## Au2C [No. 136]
r²SCAN results
mean density of states in a window of roughly ±0.2 eV centred on EF: 0.714 states/eV per atom